Simulation summary

Q: What does vdW-DF3-opt1 give for a (11-20) slab of TiSi2C3 (P3m1, #156) (6.3 Å thick)?
A: The electron affinity is 4.10 eV.

Q: What does HSEsol give for the (100) surface of Cd3Hg2S3Se2 (C2) (4.7 Å film)?
A: The electron affinity is 3.57 eV.

Task: estimate the rev-vdW-DF2 result for a sheet of SnGeS3 (P21/c) (2 layers).
Answer: electron affinity 4.04 eV

Task: estimate the r2SCAN meta-GGA result for a (100) slab of BaH2TeO2F4 (Pmn2_1, #31) (8.2 Å thick).
Answer: electron affinity 1.83 eV